## LaAlP2O8 in P-3
r2SCAN results
rms displacement at 298 K (O, c): 0.090 Å
rms displacement at 298 K (O, perpendicular to c): 0.089 Å

## InCuLa2S5 in Pnma
r2SCAN results
rms displacement at 298 K (In, a): 0.091 Å
rms displacement at 298 K (In, b): 0.097 Å
rms displacement at 298 K (In, c): 0.106 Å
rms displacement at 298 K (S, a): 0.091 Å
rms displacement at 298 K (S, b): 0.088 Å
rms displacement at 298 K (S, c): 0.093 Å

## Sn2In2CuAgS8 in Imm2
r2SCAN results
rms displacement at 298 K (S, a): 0.091 Å
rms displacement at 298 K (S, b): 0.095 Å
rms displacement at 298 K (S, c): 0.093 Å

## GaF3 in R-3c
r2SCAN results
rms displacement at 298 K (Ga, c): 0.068 Å
rms displacement at 298 K (Ga, perpendicular to c): 0.071 Å
rms displacement at 298 K (F, c): 0.099 Å
rms displacement at 298 K (F, perpendicular to c): 0.096 Å